{"formula": "BVS4", "sg": "Cmmm, orthorhombic", "case": "under 15 GPa", "xc": "PBEsol", "volume [Å³/atom]": 13}
{"formula": "W2MoReS8", "sg": "P-6m2, hexagonal", "case": "+2% biaxial strain parallel to (0001), zero out-of-plane strain", "xc": "GFN1-xTB (tight binding)", "calculated band gap [eV]": 0.0}
{"formula": "AgCu4NiSn2", "sg": "Amm2, orthorhombic", "case": "+1% biaxial strain parallel to (100), zero out-of-plane strain", "xc": "PBEsol", "density of states within about 0.2 eV of the Fermi level [states/eV per atom]": 0.393, "mean in-plane stress, positive in tension [GPa]": 2.528}
{"formula": "Pb2SnTiO6", "sg": "Amm2, orthorhombic", "xc": "PBE", "energy of formation [eV/atom]": -1.9}